DFT results

1. Zr4VMo12SbO48 [P3]: HSE06 calculated band gap 2.00 eV
2. Br4KPd4Se2 [P-42m]: r²SCAN calculated band gap 0.00 eV